Crystal & Symmetry & Functional & Calculated E$_{g}$ [eV] \\
\hline
Rb2TaNbO6 & R3m & DD-r²SCANH & 4.1 \\
NiNb & Cmcm & hybrid DFT (HSE06) & 0.0 \\